Computed values

With LDA, we obtain for BaGaGeF (P4/nmm, tetragonal) a DOS near EF (about ±0.2 eV) of 0.096 states/eV per atom.